First-principles data

Compound, Case, Theory, Remark, Result
(2×1) phase of H-covered Ge(001), "reaction Si3H8(g) + H* → Si2H5* + SiH4(g) (exchange with a surface group; the molecule's Si atom gives one of its own H atoms to the leaving group, and takes the surface's) at a surface Ge atom, 2.56 nm² cell", transition-state theory on ωB97M-V//r2SCAN+rVV10, not checked against measurements, "log10 of the rate of crossing the barrier in s⁻¹ (from the gas at 1 Torr, per free site, 300 °C) -10.5; log10 of the rate of crossing the barrier in s⁻¹ (from the gas at 1 Torr, per free site, 400 °C) -8.7; log10 of the rate of crossing the barrier in s⁻¹ (from the gas at 1 Torr, per free site, 500 °C) -7.3; log10 of the rate constant of crossing the barrier in s⁻¹ (from the adsorbed state, 300 °C) -3.5; log10 of the rate constant of crossing the barrier in s⁻¹ (from the adsorbed state, 400 °C) -1.0; log10 of the rate constant of crossing the barrier in s⁻¹ (from the adsorbed state, 500 °C) 0.8"
hydroxylated α-cristobalite SiO2(101) with 4.9 single silanols per nm², "reaction O-Ti(C5H5)(NMe2)2* + O3 → O-Ti(NMe2)2(C5H5O3)* (oxidant's insertion; following O-H* + TiCp(NMe2)3 → O-Ti(C5H5)(NMe2)2* + HNMe2; the grafted Ti is bonded to one O of the surface), 1.63 nm² cell", transition-state theory on rev-vdW-DF2//r2SCAN+rVV10, not checked against measurements; a higher saddle may lie on the way; one determinant describes ozone poorly, "log10 of the rate of crossing the barrier in s⁻¹ (from the gas at 1 Torr, per free site, 200 °C) 3.4; log10 of the rate of crossing the barrier in s⁻¹ (from the gas at 1 Torr, per free site, 300 °C) 3.0; log10 of the rate of crossing the barrier in s⁻¹ (from the gas at 1 Torr, per free site, 400 °C) 2.8"